Calculated properties

Calculations on the (110) surface of Rh5Pd (P4/mmm) (5.7 Å film) with DFT-HSE06 yield a vacuum work function of 4.96 eV.
Calculations on Ti₃Mo₅ (Im3̄m, #229) with PET-OMAD-S (machine-learned potential) yield a mean atomic volume of 15.2 A^3/atom.
Calculations on the (11-20) surface of RaRhF6 (R-3m) (11.4 Å film) with DFT-PBEsol yield an E_surf of 0.20 J m⁻².
With DFT-r2SCAN, we obtain for an Au₄Cu(101) slab (I4/mmm, #139) (thickness t = 5.7 Å) an electronic density of states near the Fermi level (within about 0.2 eV) of 0.277 states/eV per atom.